Computed values

Task: estimate the DFT-HSE06 result for Ba3ZrTi2O9 [P4mm] (at 15 GPa).
Answer: calculated VBM–CBM gap 3.3 eV

Q: What does PBE0 give for orthorhombic ordered Sn0.5Si0.5O2 [Pnc2, #30] (+3.38% shear strain between [001] and [010])?
A: The calculated VBM–CBM gap is 4.5 eV.

Task: estimate the PBE0@PBE result for a two-dimensional structure of SnBiSbTe4.
Answer: calculated VBM–CBM gap 1.4 eV

Task: estimate the r²SCAN+D4 result for tetragonal CuBiO2 [P4mm, #99] (at 8 GPa).
Answer: calculated VBM–CBM gap 0.0 eV